Calculations on ordered MoTe1.25S0.75 in Cm, #8 (applied [001]–[010] shear of +1.5%) with DD-r²SCANH yield a calculated smallest direct gap of 1.322 eV.
With DFT-PBEsol, we obtain for Mo4W5 in P-3m1 a bulk modulus of 307 GPa.
With SCAN+rVV10, we obtain for Cu2MgSiSSe3 in Cm, #8 (remark: doubtful: it includes the strain energy of another functional's geometry) a formation energy of -0.66 eV per atom.
Calculations on Zr6Ge2N in P-31m, #162 with DFT-PBEsol yield a density of states within about 0.2 eV of the Fermi level of 0.789 states/eV per atom.
Calculations on V6AlSn in Pm-3 with MS-PBEl (remark: doubtful: the cells may be in different spin or electronic states, so their differences needn't come from the stated change) yield a density of states within about 0.2 eV of the Fermi level of 1.269 states/eV per atom.
Calculations on CrTi2NbN4 in Cm (spins up-up-down) with DFT-PBEsol yield a density of states within about 0.4 eV of the Fermi level of 0.481 states/eV per atom, a spin polarisation near the Fermi level of 4.20 %, a largest spin moment on one atom of 1.818 μB and an energy relative to the parallel start of 73.42 meV per Cr atom.
With AM05, we obtain for AlLaF6 in Fm-3m, #225 (ε_[110] = -1%, uniaxial) (remark: doubtful) a hole mass (harmonic mean over directions) of 5.509 m_e.
With PET-OMat-S (machine-learned potential), we obtain for AuPd5Sn6 in P-3m1 a lowest optical phonon at the zone centre (negative if imaginary) of 40.07 cm⁻¹.
With DFT (LDA), we obtain for LiTaIrAl in F-43m (remark: without LO-TO splitting) a highest zone-center phonon of 473 cm⁻¹.
Calculations on Ba3CdO4 in Cmmm with DFT (LDA) (remark: without LO-TO splitting) yield a highest zone-center phonon of 456 cm⁻¹.
With MS-PBEl, we obtain for PdW in P4/nmm, #129 a formation energy of 0.12 eV per atom.
With DFT (LDA), we obtain for NiPd4Co3 in Pmm2, #25 a magnetic moment of 0.95 μB per atom.